LAK on r²SCAN geometries run on a-In-Zn-O (cation ratio In:Zn = 1:1), O atom (bonded to 2 In and 2 Zn; 3.14 Å from the defect) at an O vacancy with one H 2.2 Å away (charge -1; as H on metal; the missing O was bonded to 2 In and 1 Zn; the metals nearest to the vacant site are Zn at 1.7 Å, In at 1.7 Å, In at 1.9 Å, Zn at 3.1 Å and Zn at 3.5 Å) (remark: such values missed their lab check; a learned potential made the glass; it may ionize in a larger cell; metals trap two of the electrons, and in HSE06 such forms are almost never as stable as charge +1) finished: quadrupole coupling C_Q of ¹⁷O = -2.81 MHz
DFT-r2SCAN run on a-Ga-Zn-O (cation ratio Ga:Zn = 1:2), O atom (bonded to 1 Ga and 3 Zn; 3.44 Å from the defect) at interstitial H (charge -1; as a hydroxyl; nearest metals Zn at 2.2 Å, Zn at 2.4 Å, Zn at 2.4 Å, Zn at 2.5 Å and Zn at 2.6 Å) (remark: such values missed their lab check; a learned potential made the glass; metals trap two of the electrons, and in HSE06 such forms are almost never as stable as charge +1; includes a lasting rearrangement of the glass) finished: quadrupole coupling C_Q of ¹⁷O = 3.07 MHz, field-gradient asymmetry η = 0.77
HSE06 on r²SCAN geometries run on a-Ga-Zn-O (cation ratio Ga:Zn = 1:1), O atom (bonded to 1 Ga and 3 Zn; 3.33 Å from the defect) at an O vacancy (charge 0; the missing O was bonded to 1 Ga and 3 Zn; nearest metals Zn at 1.6 Å, Zn at 1.6 Å, Zn at 1.9 Å, Ga at 2.2 Å and Ga at 3.2 Å) (remark: such values missed their lab check; a learned potential made the glass) finished: quadrupole coupling C_Q of ¹⁷O = -2.58 MHz
LAK on r²SCAN geometries run on amorphous indium gallium zinc oxide with an atomic ratio of In:Ga:Zn = 4:1:1, O atom (bonded to 3 In and 1 Zn; 2.83 Å from the defect) at an O vacancy (charge 0; the missing O was bonded to 2 In, 1 Ga and 1 Zn; nearest metals Zn at 1.7 Å, Ga at 1.7 Å, In at 2.4 Å, In at 2.4 Å and Ga at 3.3 Å) (remark: such values missed their lab check; a learned potential made the glass) finished: quadrupole coupling C_Q of ¹⁷O = 3.78 MHz
HSE06 on r²SCAN geometries run on amorphous indium gallium zinc oxide with an atomic ratio of In:Ga:Zn = 1:4:1, O atom (bonded to 2 In, 1 Ga and 1 Zn; 2.86 Å from the defect) at an O vacancy (charge 0; the missing O was bonded to 2 Ga and 1 Zn; nearest metals Ga at 1.5 Å, Ga at 1.6 Å, Zn at 2.2 Å, Zn at 3.6 Å and Zn at 3.6 Å) (remark: such values missed their lab check; a learned potential made the glass) finished: quadrupole coupling C_Q of ¹⁷O = 2.39 MHz
DFT-r2SCAN run on a-In-Zn-O (cation ratio In:Zn = 1:5), O atom (bonded to 4 Zn; 2.67 Å from the defect) at interstitial H (charge -1; as H on metal; nearest metals Zn at 1.7 Å, Zn at 1.7 Å, Zn at 1.9 Å, Zn at 3.1 Å and Zn at 3.2 Å) (remark: such values missed their lab check; a learned potential made the glass; usually not the lowest form at this charge) finished: quadrupole coupling C_Q of ¹⁷O = -2.20 MHz, field-gradient asymmetry η = 0.63
LAK on r²SCAN geometries run on a-Ga-Zn-O (cation ratio Ga:Zn = 5:1), O atom (bonded to 3 Ga; 2.80 Å from the defect) at an O vacancy (charge 0; the missing O was bonded to 3 Ga and 1 Zn; nearest metals Ga at 1.6 Å, Ga at 1.8 Å, Ga at 2.1 Å, Zn at 2.7 Å and Ga at 3.5 Å) (remark: such values missed their lab check; a learned potential made the glass) finished: quadrupole coupling C_Q of ¹⁷O = 5.18 MHz
LAK on r²SCAN geometries run on amorphous indium gallium zinc oxide with an atomic ratio of In:Ga:Zn = 1:2:1, O atom (bonded to 1 Ga and 2 Zn; 2.84 Å from the defect) at interstitial H (charge +1; as a hydroxyl; nearest metals Ga at 2.5 Å, Zn at 2.5 Å, Zn at 2.6 Å, In at 2.8 Å and Ga at 3.0 Å) (remark: such values missed their lab check; a learned potential made the glass) finished: quadrupole coupling C_Q of ¹⁷O = 4.94 MHz
DFT-r2SCAN run on amorphous form of Ga₂O₃, O atom (bonded to 3 Ga; 3.33 Å from the defect) at an O vacancy holding one H (charge +1; as H on metal; the missing O was bonded to 3 Ga; nearest metals Ga at 1.9 Å, Ga at 2.0 Å, Ga at 2.4 Å, Ga at 2.8 Å and Ga at 3.6 Å) (remark: such values missed their lab check; a learned potential made the glass) finished: quadrupole coupling C_Q of ¹⁷O = 6.24 MHz, field-gradient asymmetry η = 0.64
LAK on r²SCAN geometries run on amorphous indium gallium zinc oxide with an atomic ratio of In:Ga:Zn = 2:3:1, O atom (bonded to 3 In and 1 Ga; 2.59 Å from the defect) at interstitial H (charge -1; as H on metal; nearest metals Ga at 1.9 Å, Ga at 2.0 Å, In at 2.0 Å, Zn at 2.6 Å and In at 3.3 Å) (remark: such values missed their lab check; a learned potential made the glass; usually not the lowest form at this charge) finished: quadrupole coupling C_Q of ¹⁷O = 2.36 MHz
LAK on r²SCAN geometries run on a-Ga-Zn-O (cation ratio Ga:Zn = 2:1), O atom (bonded to 3 Ga; 3.14 Å from the defect) at interstitial H (charge -1; as a hydroxyl; nearest metals Ga at 2.3 Å, Zn at 2.4 Å, Ga at 2.5 Å, Ga at 2.5 Å and Zn at 2.7 Å) (remark: such values missed their lab check; a learned potential made the glass; metals trap two of the electrons; includes a lasting rearrangement of the glass) finished: quadrupole coupling C_Q of ¹⁷O = 5.07 MHz
LAK on r²SCAN geometries run on a-In-Zn-O (cation ratio In:Zn = 1:2), O atom (bonded to 4 Zn; 2.78 Å from the defect) at interstitial H (charge +1; as a hydroxyl; nearest metals Zn at 2.4 Å, Zn at 2.5 Å, Zn at 2.6 Å, Zn at 2.7 Å and In at 2.7 Å) (remark: such values missed their lab check; a learned potential made the glass) finished: quadrupole coupling C_Q of ¹⁷O = 4.17 MHz
DFT-r2SCAN run on amorphous indium gallium zinc oxide with an atomic ratio of In:Ga:Zn = 2:1:3, O atom (bonded to 2 In, 1 Ga and 1 Zn; 3.06 Å from the defect) at an O vacancy (charge 0; the missing O was bonded to 2 In and 1 Zn; nearest metals In at 2.0 Å, Zn at 2.3 Å, In at 2.6 Å, Zn at 2.6 Å and In at 3.0 Å) (remark: such values missed their lab check; a learned potential made the glass; it may ionize in a larger cell) finished: quadrupole coupling C_Q of ¹⁷O = 2.30 MHz, field-gradient asymmetry η = 0.64
LAK on r²SCAN geometries run on a-In-Ga-O (cation ratio In:Ga = 2:1), O atom (bonded to 2 In and 1 Ga; 3.47 Å from the defect) at interstitial H (charge -1; as a hydroxyl; nearest metals In at 2.8 Å, In at 2.9 Å, Ga at 2.9 Å, In at 3.0 Å and In at 3.1 Å) (remark: such values missed their lab check; a learned potential made the glass; metals trap two of the electrons, and in HSE06 such forms are almost never as stable as charge +1; includes a lasting rearrangement of the glass) finished: quadrupole coupling C_Q of ¹⁷O = 2.65 MHz
DFT-r2SCAN run on a-In-Zn-O (cation ratio In:Zn = 5:1), O atom (neighbours In at 2.10 Å (which has 5 O), In at 2.11 Å (6 O), In at 2.14 Å (5 O), In at 2.34 Å (6 O); 2.11 Å from the defect) at an O vacancy (charge +2; the missing O was bonded to 4 In; nearest metals In at 2.1 Å, In at 2.4 Å, In at 2.6 Å, In at 3.1 Å and In at 3.1 Å) (remark: such values missed their lab check; a learned potential made the glass; the sign means little, as η is near 1) finished: quadrupole coupling C_Q of ¹⁷O = 2.67 MHz, field-gradient asymmetry η = 0.89
LAK on r²SCAN geometries run on a-In-Ga-O (cation ratio In:Ga = 1:2), O atom (bonded to 1 In and 2 Ga; 3.51 Å from the defect) (the higher in coupling of 2 such) at an O vacancy (charge +2; the missing O was bonded to 2 In and 1 Ga; nearest metals In at 1.6 Å, Ga at 2.6 Å, In at 2.6 Å, Ga at 3.1 Å and Ga at 3.6 Å) (remark: such values missed their lab check; a learned potential made the glass; includes a lasting rearrangement of the glass) finished: quadrupole coupling C_Q of ¹⁷O = 4.31 MHz
LAK on r²SCAN geometries run on amorphous indium gallium zinc oxide with an atomic ratio of In:Ga:Zn = 3:1:1, O atom (bonded to 1 In and 2 Ga; 2.83 Å from the defect) at an O vacancy (charge +2; the missing O was bonded to 2 In and 1 Ga; nearest metals Ga at 1.8 Å, In at 2.0 Å, In at 2.5 Å, In at 3.4 Å and Zn at 3.5 Å) (remark: such values missed their lab check; a learned potential made the glass; includes a lasting rearrangement of the glass; the sign means little, as η is near 1) finished: quadrupole coupling C_Q of ¹⁷O = -2.55 MHz
LAK on r²SCAN geometries run on a-In-Ga-O (cation ratio In:Ga = 3:1), O atom (bonded to 3 In at 2.09 to 2.23 Å), defect-free, melt-quenched sample 5 (remark: such values missed their lab check; a learned potential made the glass) finished: quadrupole coupling C_Q of ¹⁷O = 1.62 MHz
LAK on r²SCAN geometries run on a-Ga-Zn-O (cation ratio Ga:Zn = 1:5), O atom (bonded to 1 Ga and 3 Zn; to 3 Zn without the defect; 2.57 Å from the defect) at an O vacancy with one H 2.8 Å away (charge -1; as H on metal; the missing O was bonded to 1 Ga and 2 Zn; the metals nearest to the vacant site are Zn at 1.5 Å, Ga at 1.6 Å, Zn at 1.9 Å, Zn at 3.2 Å and Zn at 3.5 Å) (remark: such values missed their lab check; a learned potential made the glass; metals trap two of the electrons, and in HSE06 such forms are almost never as stable as charge +1; the sign means little, as η is near 1) finished: quadrupole coupling C_Q of ¹⁷O = 2.20 MHz
HSE06 on r²SCAN geometries run on amorphous indium gallium zinc oxide with an atomic ratio of In:Ga:Zn = 1:1:2, O atom (bonded to 2 In and 2 Zn; 3.92 Å from the defect) at an O vacancy with one H 3.1 Å away (charge -1; as H on metal; the missing O was bonded to 2 Ga and 1 Zn; the metals nearest to the vacant site are In at 1.8 Å, Zn at 2.1 Å, Ga at 2.7 Å, In at 3.0 Å and Ga at 3.1 Å) (remark: such values missed their lab check; a learned potential made the glass; it may ionize in a larger cell; metals trap two of the electrons, and in HSE06 such forms are almost never as stable as charge +1) finished: quadrupole coupling C_Q of ¹⁷O = 1.04 MHz
HSE06 on r²SCAN geometries run on a-In-Ga-O (cation ratio In:Ga = 1:1), O atom (bonded to 2 In and 1 Ga; 3.95 Å from the defect) at interstitial H (charge +1; as a hydroxyl; nearest metals Ga at 2.4 Å, In at 2.6 Å, In at 2.6 Å, In at 2.7 Å and In at 2.9 Å) (remark: such values missed their lab check; a learned potential made the glass; the sign means little, as η is near 1) finished: quadrupole coupling C_Q of ¹⁷O = 2.69 MHz
r²SCAN with semicore states run on amorphous In-Ga-Zn oxide (In:Ga:Zn = 10:1:1), O atom (bonded to 2 In and 1 Ga at 1.86 to 2.10 Å), defect-free, quenched sample 7 (remark: such values missed their lab check; a learned potential made the glass) finished: quadrupole coupling C_Q of ¹⁷O = 5.41 MHz
HSE06 on r²SCAN geometries run on amorphous form of In₂O₃, O atom (bonded to 4 In; 3.62 Å from the defect) at interstitial H (charge -1; as a hydroxyl; nearest metals In at 2.6 Å, In at 2.7 Å, In at 2.8 Å, In at 2.8 Å and In at 2.9 Å) (remark: such values missed their lab check; a learned potential made the glass; metals trap two of the electrons, and in HSE06 such forms are almost never as stable as charge +1; includes a lasting rearrangement of the glass) finished: quadrupole coupling C_Q of ¹⁷O = -1.95 MHz
LAK on r²SCAN geometries run on amorphous InGaZnO4, O atom (bonded to 2 Ga and 2 Zn; 3.30 Å from the defect) at an O vacancy (charge +2; the missing O was bonded to 1 In, 1 Ga and 2 Zn; nearest metals Zn at 2.2 Å, Zn at 2.4 Å, Ga at 2.5 Å, In at 2.6 Å and Ga at 3.5 Å) (remark: such values missed their lab check; a learned potential made the glass) finished: quadrupole coupling C_Q of ¹⁷O = -4.28 MHz